Computed values

Compound & System & Method & Remark & IR intensity per cell with the field normal to the surface [km/mol] \\
\hline
a-InGaZnO$_4$ terminated by OH at an areal density of 6.9 nm⁻² & band of the Sn-O stretch of OH bonded to Sn (one mode per cell) at the reacting site after the step O-SnMe3* + H2O → O-SnMe2(OH)* + CH4 (earlier: SnMe4 binds at O-H and loses Me as CH4), 1.2 nm² per periodic cell & rev-vdW-DF2 & not checked against measurements; one small patch, and a learned potential made the glass; the product may have lower forms & 0.0 \\